Relaxed structures from a DFT study of V on Al's site at the threading screw (c-type) dislocation in AlN (P63mc)

They can include metastable forms and reference structures, such as a clean host or a free molecule. Learned potentials proposed many of the starting structures, and made any amorphous part.

The defect in the dipole's cell (Al335N336V, net moment 2 μB), relaxed in r2SCAN:
672
Lattice="17.0646 -18.8737 2.4891 20.2065 18.8737 -2.4891 0 0 9.9566" pbc="T T T"
N 26.642 11.693 -1.418
N 17.375 11.668 -1.319
N 15.826 14.329 -1.296
N 20.456 11.694 -1.2
N 23.549 11.703 -1.234
N 18.899 14.405 -1.09
Al 14.229 9.878 -1.012
N 21.999 14.408 -1.045
Al 26.668 9.891 -0.875
Al 15.801 7.214 -0.819
Al 25.104 7.211 -0.752
Al 17.351 9.876 -0.758
Al 15.791 12.535 -0.812
N 20.43 17.11 -0.791
Al 20.451 9.888 -0.65
Al 23.555 9.898 -0.69
Al 25.115 12.586 -0.674
Al 17.348 4.498 -0.556
Al 18.9 7.185 -0.645
Al 22.003 7.195 -0.623
Al 18.895 12.583 -0.615
Al 22.003 12.589 -0.57
Al 20.451 4.495 -0.47
Al 23.558 4.503 -0.529
Al 17.323 15.27 -0.502
Al 20.443 15.279 -0.384
Al 18.904 1.805 -0.235
Al 22.009 1.805 -0.232
N 4.905 4.509 -0.104
Al 1.783 0.887 0.092
Al 4.886 0.887 0.093
Al 35.926 0.88 0.136
N 30.988 1.747 0.127
N 7.974 4.615 0.101
Al 14.123 -0.924 0.2
Al 26.518 -0.924 0.242
N 9.328 2.074 0.174
N 32.803 4.494 0.21
Al 7.931 0.931 0.253
Al 32.724 0.882 0.267
N 9.596 7.206 0.409
Al 15.773 -3.581 0.495
Al 25.079 -3.59 0.525
Al 29.57 -1.465 0.54
Al 6.446 3.598 0.485
N 11.068 -4.496 0.602
N 11.155 4.498 0.593
N 11.157 9.893 0.557
N 29.746 -4.517 0.709
Al 11.059 1.5 0.674
N 29.682 4.531 0.664
Al 12.669 -3.526 0.825
Al 7.975 6.349 0.813
N 12.707 7.197 0.767
Al 26.602 -6.347 0.911
Al 31.272 3.557 0.9
Al 9.442 3.77 0.886
N 28.18 7.213 0.876
N 14.259 9.888 0.889
Al 28.054 -3.741 1.003
N 12.872 1.956 1.041
N 26.629 9.891 1.025
N 7.976 -4.479 1.057
N 31.371 -1.928 1.082
N 14.281 4.547 1.1
N 26.578 4.552 1.106
N 15.816 7.201 1.081
N 25.064 7.217 1.144
N 17.363 9.888 1.14
N 15.813 12.58 1.082
Al 11.133 -6.279 1.18
N 9.559 -1.733 1.223
Al 11.115 6.299 1.173
N 23.533 9.909 1.209
N 25.088 12.604 1.228
Al 9.573 -8.982 1.319
Al 29.732 -6.309 1.289
N 4.896 -4.468 1.348
N 28.08 1.903 1.263
N 17.346 4.467 1.343
Al 29.775 6.308 1.278
N 18.9 7.177 1.254
N 21.987 7.192 1.278
Al 12.672 8.991 1.328
N 20.447 9.896 1.25
N 18.905 12.605 1.284
N 21.994 12.608 1.329
N 20.44 4.471 1.431
N 23.527 4.493 1.372
N 17.355 15.309 1.392
Al 9.564 -3.613 1.513
N 6.422 -1.769 1.53
N 25.051 1.808 1.547
Al 28.219 9 1.466
Al 14.226 11.675 1.49
N 20.447 15.306 1.514
Al 8.016 -6.293 1.552
Al 31.296 -3.653 1.615
N 34.357 -1.748 1.644
N 15.772 1.743 1.579
Al 12.703 3.676 1.562
Al 28.164 3.737 1.59
Al 14.235 6.337 1.58
Al 26.641 6.344 1.637
Al 15.788 8.996 1.629
N 3.338 -1.764 1.672
N 18.883 1.764 1.667
N 21.987 1.77 1.67
Al 25.097 9.004 1.718
Al 26.65 11.663 1.666
Al 29.576 1.051 1.838
Al 17.335 6.289 1.815
Al 18.895 8.981 1.804
Al 21.997 8.994 1.835
Al 17.347 11.673 1.757
Al 23.55 11.693 1.845
Al 15.792 14.353 1.753
Al 6.464 -3.604 1.917
Al 15.773 3.601 1.916
Al 20.444 6.289 1.911
Al 23.545 6.306 1.857
Al 20.446 11.686 1.876
N 17.306 -0.934 1.99
N 20.425 -0.927 1.977
N 23.515 -0.929 2.007
N 1.783 0.927 1.992
N 4.89 0.934 1.998
N 35.931 0.931 2.029
Al 25.091 3.632 1.95
Al 18.887 14.38 1.988
Al 21.997 14.383 2.032
Al 3.351 -3.595 2.078
N 14.099 -0.978 2.12
N 26.482 -0.865 2.065
N 29.356 -0.685 2.126
N 7.937 0.945 2.118
Al 18.885 3.595 2.073
Al 21.994 3.6 2.082
Al 7.876 -0.882 2.226
Al 10.668 -0.715 2.205
Al 14.14 0.943 2.188
Al 26.559 0.94 2.204
N 32.734 0.974 2.177
N 18.854 -14.377 2.335
N 18.878 -3.614 2.259
N 21.995 -3.614 2.278
Al 32.707 -0.957 2.256
Al 4.883 -0.907 2.338
Al 17.321 0.906 2.335
Al 23.54 0.914 2.344
Al 20.432 17.071 2.281
N 15.724 -14.38 2.428
N 20.434 -6.296 2.442
N 15.757 -3.62 2.39
N 25.116 -3.605 2.433
Al 1.783 -0.907 2.379
Al 35.927 -0.91 2.376
Al 20.437 0.907 2.363
N 10.968 1.002 2.436
N 6.465 3.623 2.39
N 17.306 -11.69 2.517
N 20.42 -11.679 2.488
N 18.872 -8.991 2.522
N 17.321 -6.301 2.493
N 23.554 -6.296 2.544
N 23.52 -11.643 2.611
N 15.763 -9.003 2.634
N 21.982 -8.975 2.559
N 14.189 -11.682 2.693
N 25.105 -8.985 2.746
N 14.21 -6.337 2.692
N 12.641 -3.679 2.731
Al 15.746 -1.77 2.728
Al 18.874 -1.784 2.663
Al 21.981 -1.782 2.678
Al 3.34 1.783 2.677
N 9.547 3.697 2.746
N 8.021 6.327 2.713
N 26.666 -6.294 2.814
Al 25.072 -1.763 2.791
Al 6.425 1.788 2.778
Al 34.384 1.764 2.786
N 31.295 3.721 2.784
Al 17.302 -15.296 2.878
Al 20.41 -15.293 2.858
N 12.642 -8.987 2.887
Al 20.438 -4.478 2.913
N 28.232 -3.606 2.889
Al 14.189 -15.302 3.049
Al 18.869 -12.597 3.036
N 11.074 -11.669 2.995
Al 17.333 -4.48 2.967
Al 23.549 -4.474 3.001
Al 4.899 4.487 2.971
Al 15.764 -12.599 3.136
Al 21.966 -12.584 3.084
Al 17.331 -9.9 3.146
Al 20.427 -9.886 3.111
Al 18.885 -7.184 3.073
Al 21.984 -7.173 3.103
N 11.086 -6.295 3.081
V 28.17 -1.596 3.091
Al 9.486 1.851 3.05
N 11.156 6.274 3.074
Al 23.517 -9.865 3.23
N 9.534 -8.979 3.217
Al 15.792 -7.205 3.194
N 29.788 -6.279 3.19
Al 14.246 -4.536 3.177
Al 7.971 4.523 3.232
N 29.738 6.322 3.178
N 12.71 8.965 3.228
Al 14.227 -9.892 3.325
Al 25.084 -7.182 3.29
Al 26.638 -4.476 3.309
Al 12.729 -1.955 3.316
Al 32.893 4.55 3.262
Al 12.66 -12.588 3.38
N 9.423 -3.719 3.383
Al 31.429 1.99 3.362
N 28.084 3.784 3.45
N 28.191 9.005 3.365
N 14.28 11.65 3.388
Al 26.634 -9.877 3.485
Al 12.681 -7.196 3.478
N 7.956 -6.322 3.452
N 31.342 -3.533 3.531
N 12.671 3.521 3.459
N 14.25 6.266 3.475
N 26.603 6.355 3.536
Al 9.563 7.191 3.479
N 15.815 8.963 3.527
Al 11.123 -9.886 3.623
Al 28.194 -7.184 3.602
N 25.077 9.01 3.617
Al 11.125 9.882 3.636
N 26.634 11.682 3.567
N 15.878 14.33 3.639
Al 11.102 -4.506 3.667
N 29.673 1.417 3.655
Al 11.072 4.493 3.69
N 17.352 6.26 3.714
N 18.913 8.965 3.703
N 21.998 8.986 3.736
N 17.386 11.656 3.652
N 23.547 11.708 3.745
Al 9.568 -7.198 3.838
Al 29.736 -4.49 3.786
N 6.425 -3.571 3.827
N 10.964 -1.373 3.8
N 15.79 3.558 3.807
Al 29.769 4.531 3.753
N 20.449 6.268 3.811
N 23.535 6.285 3.759
N 20.46 11.689 3.778
N 25.079 3.589 3.859
Al 12.662 7.182 3.857
Al 28.216 7.217 3.946
N 18.919 14.392 3.889
N 22.008 14.409 3.934
N 3.334 -3.567 3.978
N 18.892 3.567 3.971
N 21.99 3.57 3.982
Al 14.232 9.864 3.971
N 7.898 -0.865 4.073
N 14.133 0.863 4.103
N 26.6 0.887 4.065
Al 26.66 9.888 4.108
Al 7.965 -4.587 4.173
Al 9.285 -2.049 4.208
N 4.872 -0.874 4.238
N 32.764 -0.865 4.179
N 17.319 0.873 4.228
N 23.549 0.878 4.246
Al 28.004 2.057 4.157
Al 14.201 4.481 4.154
Al 26.608 4.608 4.234
Al 15.78 7.179 4.159
Al 25.085 7.232 4.231
Al 17.348 9.863 4.218
Al 15.813 12.531 4.153
N 20.46 17.109 4.183
N 1.782 -0.876 4.278
N 35.941 -0.872 4.269
N 20.442 0.877 4.262
Al 12.472 1.765 4.263
Al 18.89 7.178 4.331
Al 20.447 9.885 4.328
Al 23.548 9.905 4.29
Al 25.115 12.59 4.305
Al 4.896 -4.495 4.427
Al 17.32 4.485 4.42
Al 21.994 7.195 4.357
Al 18.902 12.573 4.364
Al 22.004 12.591 4.409
Al 31.281 -1.922 4.531
Al 20.44 4.491 4.508
Al 23.544 4.504 4.452
Al 17.357 15.26 4.476
N 15.815 -1.825 4.624
N 18.909 -1.812 4.562
N 22.038 -1.809 4.578
N 3.37 1.81 4.578
Al 15.717 1.798 4.6
Al 20.456 15.278 4.593
Al 6.425 -1.804 4.666
N 25.223 -1.804 4.703
Al 34.362 -1.802 4.675
N 6.508 1.81 4.679
Al 18.876 1.801 4.736
Al 22 1.802 4.75
Al 25.113 1.806 4.67
N 34.449 1.821 4.68
N 17.302 -15.261 4.777
N 20.417 -15.26 4.759
N 20.46 -4.496 4.815
Al 3.337 -1.803 4.755
N 14.183 -15.256 4.942
N 18.873 -12.578 4.936
N 17.342 -4.506 4.867
N 23.597 -4.492 4.906
N 9.69 1.855 4.907
N 4.931 4.498 4.874
N 15.756 -12.575 5.037
N 21.983 -12.568 4.985
N 17.33 -9.896 5.046
N 20.438 -9.881 5.013
N 18.892 -7.193 4.973
N 22.008 -7.182 5.004
N 23.547 -9.87 5.129
N 15.793 -7.225 5.093
N 14.273 -4.611 5.073
N 12.917 -2.071 5.148
Al 17.361 -0.886 5.062
Al 20.466 -0.887 5.053
Al 23.602 -0.881 5.083
Al 1.811 0.887 5.071
Al 4.925 0.883 5.082
Al 35.991 0.883 5.112
N 8.051 4.513 5.122
Al 17.296 -17.092 5.181
N 14.211 -9.873 5.224
N 25.128 -7.189 5.187
N 26.746 -4.484 5.2
Al 14.315 -0.928 5.226
Al 26.854 -0.914 5.21
Al 8.119 0.924 5.183
N 31.595 2.098 5.168
N 32.899 4.617 5.163
N 12.653 -12.528 5.271
Al 18.903 -3.579 5.338
N 28.722 -1.739 5.259
Al 32.955 0.931 5.311
Al 18.865 -14.395 5.412
N 26.67 -9.89 5.383
N 12.652 -7.198 5.38
Al 22.016 -3.578 5.353
N 9.608 7.188 5.377
Al 15.763 -14.396 5.506
N 11.092 -9.875 5.523
N 28.246 -7.207 5.5
Al 20.444 -6.275 5.52
Al 15.802 -3.595 5.456
Al 25.139 -3.576 5.526
Al 6.471 3.58 5.479
N 11.157 9.869 5.534
Al 17.329 -11.697 5.594
Al 20.423 -11.686 5.566
Al 18.885 -8.985 5.599
Al 21.98 -8.972 5.638
Al 17.347 -6.285 5.567
Al 23.551 -6.273 5.624
N 11.091 -4.494 5.567
Al 29.889 1.43 5.556
N 11.177 4.494 5.583
Al 23.512 -11.667 5.697
Al 15.798 -9 5.713
N 9.539 -7.189 5.738
N 29.877 -4.546 5.681
Al 11.187 -1.497 5.651
N 29.756 4.524 5.657
Al 14.235 -11.669 5.768
Al 25.086 -8.981 5.822
Al 14.273 -6.344 5.785
Al 9.575 3.526 5.807
Al 8.014 6.291 5.784
N 12.705 7.18 5.753
N 28.189 7.219 5.848
Al 26.66 -6.282 5.879
Al 12.805 -3.767 5.859
Al 28.303 -3.567 5.921
N 14.264 9.864 5.869
Al 12.681 -8.987 5.964
N 9.373 -1.952 6.02
N 28.084 1.953 5.994
Al 31.439 3.742 5.961
N 14.27 4.478 6.036
N 26.642 9.91 6.007
Al 11.127 -11.665 6.081
Al 11.132 -6.293 6.145
N 7.964 -4.542 6.077
N 26.616 4.56 6.132
N 15.813 7.176 6.055
N 25.077 7.22 6.13
N 17.373 9.861 6.116
N 15.852 12.518 6.051
N 12.687 1.734 6.2
Al 11.112 6.277 6.163
Al 29.781 6.316 6.245
N 18.906 7.169 6.232
N 20.454 9.891 6.229
N 23.541 9.912 6.189
N 25.101 12.615 6.204
Al 9.575 -8.981 6.295
Al 29.756 -6.317 6.285
N 4.897 -4.462 6.327
N 17.349 4.468 6.322
N 21.996 7.186 6.258
Al 12.674 8.974 6.307
N 18.916 12.592 6.266
N 22.003 12.609 6.309
N 31.475 -1.881 6.37
N 20.451 4.468 6.409
N 23.548 4.476 6.352
Al 28.228 9.007 6.443
N 17.373 15.29 6.384
Al 9.543 -3.672 6.539
N 15.822 1.77 6.503
Al 12.681 3.614 6.492
Al 28.203 3.665 6.548
Al 14.231 6.291 6.534
Al 14.24 11.652 6.458
N 20.462 15.305 6.492
Al 8.01 -6.332 6.554
Al 31.369 -3.727 6.644
N 34.453 -1.775 6.576
N 6.472 -1.74 6.562
N 25.145 1.747 6.572
N 18.906 1.766 6.637
Al 26.658 6.35 6.627
Al 15.79 8.975 6.603
Al 26.675 11.695 6.644
N 3.359 -1.76 6.657
N 22.017 1.765 6.651
Al 25.107 9.013 6.698
Al 17.367 11.64 6.738
Al 17.339 6.286 6.793
Al 23.558 6.297 6.833
Al 18.904 8.97 6.783
Al 22.006 8.991 6.813
Al 23.563 11.698 6.822
Al 15.849 14.261 6.764
Al 6.471 -3.598 6.897
Al 29.962 -0.979 6.883
Al 15.781 3.604 6.893
Al 25.122 3.604 6.921
Al 20.451 6.285 6.889
Al 20.458 11.681 6.856
N 17.355 -0.933 6.967
N 20.46 -0.927 6.953
N 23.581 -0.936 6.974
N 1.812 0.929 6.972
N 4.935 0.935 6.977
N 35.981 0.932 7.017
Al 18.895 3.596 7.047
Al 18.908 14.371 6.966
Al 22.013 14.384 7.011
N 17.322 -17.061 7.08
Al 3.359 -3.592 7.061
N 26.78 -1 7.117
N 14.309 -0.943 7.09
N 8.143 0.98 7.103
Al 22.007 3.596 7.062
N 18.895 -3.614 7.238
Al 8.105 -0.941 7.17
Al 11.574 0.72 7.181
N 30.029 0.763 7.212
Al 14.367 0.883 7.2
Al 26.783 0.94 7.167
N 32.943 0.926 7.167
N 18.873 -14.376 7.313
N 22.011 -3.617 7.253
Al 4.923 -0.904 7.322
Al 32.952 -0.908 7.271
Al 17.361 0.908 7.308
Al 20.46 0.907 7.339
Al 23.58 0.906 7.318
Al 20.456 17.07 7.265
N 15.759 -14.365 7.405
N 20.442 -6.299 7.42
N 15.782 -3.622 7.362
N 25.13 -3.634 7.416
N 11.278 -0.998 7.411
Al 1.806 -0.905 7.359
Al 35.976 -0.91 7.359
N 6.486 3.619 7.375
N 17.32 -11.684 7.495
N 20.432 -11.684 7.467
N 18.88 -8.991 7.501
N 21.99 -8.988 7.538
N 17.332 -6.302 7.469
N 23.556 -6.305 7.524
N 23.543 -11.679 7.593
N 15.775 -8.99 7.614
Al 18.904 -1.783 7.643
Al 22.01 -1.784 7.649
N 14.219 -11.642 7.669
N 25.103 -9.009 7.718
N 14.228 -6.322 7.685
N 12.699 -3.694 7.718
Al 15.82 -1.786 7.749
Al 25.121 -1.778 7.725
Al 3.367 1.784 7.653
Al 6.497 1.77 7.713
N 9.603 3.679 7.713
N 8.032 6.334 7.676
Al 20.428 -15.295 7.836
N 26.659 -6.358 7.768
N 28.23 -3.759 7.786
Al 34.435 1.778 7.806
N 31.304 3.591 7.841
Al 17.323 -15.294 7.857
N 12.648 -8.974 7.865
Al 17.348 -4.485 7.942
Al 20.447 -4.48 7.892
Al 14.225 -15.282 8.008
Al 18.878 -12.597 8.015
N 11.091 -11.649 7.983
N 11.091 -6.27 8.047
Al 23.548 -4.482 7.986
Al 12.76 -1.849 8.023
Al 4.91 4.479 7.953
Al 15.778 -12.588 8.112
Al 21.977 -12.596 8.065
Al 17.337 -9.895 8.126
Al 20.431 -9.891 8.09
Al 18.89 -7.186 8.051
Al 21.986 -7.182 8.081
Al 31.278 1.702 8.069
N 11.159 6.294 8.065
N 29.734 6.279 8.145
Al 23.524 -9.891 8.206
N 9.539 -8.959 8.196
Al 15.803 -7.198 8.182
N 29.785 -6.331 8.183
Al 26.623 -4.564 8.248
Al 14.276 -4.52 8.204
Al 7.998 4.535 8.161
N 12.71 8.976 8.206
Al 14.239 -9.869 8.308
Al 25.076 -7.213 8.261
Al 28.093 -2.018 8.312
Al 9.514 1.956 8.298
Al 32.887 4.48 8.278
N 28.195 8.991 8.342
Al 12.703 -12.529 8.369
N 7.996 -6.263 8.449
N 9.575 -3.518 8.437
N 12.821 3.72 8.362
N 14.289 6.323 8.435
N 14.264 11.666 8.358
Al 26.632 -9.898 8.46
Al 12.685 -7.184 8.452
N 31.437 -3.79 8.497
N 28.173 3.549 8.462
N 26.638 6.304 8.521
Al 9.563 7.192 8.463
N 15.821 8.987 8.503
Al 11.126 -9.869 8.604
Al 28.185 -7.214 8.585
Al 11.143 4.506 8.649
N 25.091 8.998 8.594
Al 11.12 9.876 8.614
Al 11.175 -4.489 8.665
N 29.84 -1.447 8.664
Al 29.787 4.489 8.728
N 17.363 6.273 8.695
N 23.545 6.279 8.732
N 18.915 8.972 8.683
N 22.002 8.986 8.714
Al 9.585 -7.178 8.828
Al 29.748 -4.542 8.769
N 6.456 -3.555 8.788
N 11.279 1.373 8.779
N 15.819 3.572 8.802
N 25.088 3.573 8.816
N 20.456 6.271 8.789
Al 12.678 7.198 8.823
N 18.908 3.57 8.946
Al 28.228 7.201 8.934
N 3.353 -3.566 8.959
N 14.344 0.866 9.048
N 22 3.572 8.96
Al 8.046 -4.479 9.131
N 8.113 -0.862 9.085
N 32.927 -0.88 9.13
N 26.692 0.859 9.09
Al 31.513 -2.052 9.191
Al 9.777 -1.762 9.243
N 4.926 -0.872 9.215
N 17.369 0.874 9.207
N 20.454 0.877 9.238
N 23.555 0.872 9.213
Al 12.959 2.05 9.185
Al 26.65 4.531 9.178
Al 14.28 4.588 9.152
N 1.803 -0.876 9.258
N 35.971 -0.879 9.261
Al 4.927 -4.484 9.402
Al 28.178 1.902 9.373
N 18.868 -1.812 9.544
N 21.972 -1.816 9.547
Al 6.529 -1.796 9.583
N 25.03 -1.835 9.607
N 3.337 1.812 9.552
N 6.43 1.827 9.609
Al 15.818 1.805 9.639
Al 25.123 1.815 9.607
N 20.429 -15.26 9.736
Al 3.371 -1.8 9.727
N 15.733 -1.81 9.651
Al 34.414 -1.812 9.7
N 34.317 1.804 9.711
N 17.313 -15.259 9.758
N 17.311 -4.501 9.846
N 20.433 -4.5 9.792
N 14.199 -15.26 9.913
N 18.872 -12.576 9.915
N 23.545 -4.511 9.885
N 12.552 -1.856 9.88
N 15.756 -12.573 10.014
N 21.984 -12.576 9.965
N 17.319 -9.888 10.026
N 20.431 -9.884 9.991
N 18.876 -7.192 9.953
N 21.989 -7.191 9.981
Al 20.425 -0.886 10.033
N 23.536 -9.883 10.104
N 15.764 -7.2 10.08
N 26.605 -4.627 10.147
N 14.191 -4.515 10.095
N 27.868 -2.119 10.117
Al 17.316 -0.883 10.051
Al 23.508 -0.886 10.06
Al 17.322 -17.09 10.164
N 14.201 -9.882 10.208
N 25.088 -7.234 10.162
N 12.645 -12.576 10.27
Al 18.879 -3.579 10.316
Al 21.983 -3.58 10.333
Al 18.872 -14.394 10.39
N 26.662 -9.895 10.362
N 12.636 -7.194 10.35
Al 15.766 -14.393 10.48
Al 20.423 -11.689 10.544
N 11.088 -9.886 10.503
N 28.217 -7.22 10.487
Al 20.43 -6.277 10.498
Al 17.324 -11.693 10.572
Al 18.878 -8.984 10.578
Al 21.973 -8.978 10.614
Al 17.331 -6.28 10.55
Al 23.531 -6.286 10.599
Al 23.514 -11.675 10.668
Al 15.782 -8.99 10.693
N 9.541 -7.185 10.725
Al 14.226 -11.685 10.752
Al 25.07 -9.003 10.801
Al 14.23 -6.293 10.758
Al 12.674 -8.984 10.943
Al 11.119 -11.684 11.054
N 17.277 -17.065 12.065
